Computed values

MgIrLi$_2$ (F$\bar{4}$3m, #216) was studied in RPA@r²SCAN (remark: doubtful: it includes the strain energy of another functional's geometry), where its enthalpy of formation equals -0.1 eV/atom.
Within SevenNet-0 (machine-learned potential), Y$_2$Pd$_{12}$BiAs (I4/mmm, #139) is found to have an enthalpy of formation of -0.5 eV/atom.
Pb$_3$SnSe$_2$Te$_2$ (P4/mmm, #123) was studied in PET-OMAD-S (machine-learned potential), where its enthalpy of formation equals -0.4 eV/atom.
Within DFT (r2SCAN), Ti$_7$Ga$_2$O$_6$ (C2/m, #12) is found to have an enthalpy of formation of -2.4 eV/atom.
Within DFT (r2SCAN), TaNb$_2$W$_5$ (Cmcm, #63) is found to have an enthalpy of formation of -0.1 eV/atom.
Within BEEF-vdW, HfV$_2$C$_2$ (R$\bar{3}$m, #166) is found to have an enthalpy of formation of -0.6 eV/atom.
Within MACE-MPA-0 (machine-learned potential), Ni3Ag (I4/mmm) is found to have an enthalpy of formation of 0.2 eV/atom.
Within DFT (r2SCAN), Co5Ni3Ag2 (Amm2) (remark: doubtful: it includes the strain energy of another functional's geometry) is found to have an enthalpy of formation of 0.3 eV/atom.
Ti$_5$Ge (Cmmm, #65) was studied in MACE-MPA-0 (machine-learned potential) (remark: doubtful: it relaxed to a cell whose proportions differ from the given one's by over 8%), where its enthalpy of formation equals -0.3 eV/atom.
Sc4SeS2 (R-3m) was studied in rev-vdW-DF2, where its enthalpy of formation equals -1.7 eV/atom.
Within rMS-RPBEl, C$_6$H$_8$Cl$_2$N$_2$Ni (P2/c, #13) (remark: doubtful: it includes the strain energy of another functional's geometry) is found to have an enthalpy of formation of -0.2 eV/atom.
Within SevenNet-l3i5+D3(BJ) (machine-learned potential), LaFI$_2$ (P6$_3$/mmc, #194) is found to have an enthalpy of formation of -2.7 eV/atom.